We ran DFT-r2SCAN on NbCrSn4 [F222] and found that its shear elastic modulus is 40 GPa and its E-modulus is 102 GPa.

When Li3MnAl2NbO7 [Pc] is calculated with DFT-r2SCAN, the shear elastic modulus is 97 GPa and the E-modulus is 240 GPa.

When KSrRhNbO6 [Fddd] is calculated with DFT-PBEsol, the shear elastic modulus is 98 GPa and the E-modulus is 249 GPa.

We ran DFT-r2SCAN on CoRu7 [P-6m2] and found that its shear elastic modulus is 175 GPa and its E-modulus is 442 GPa.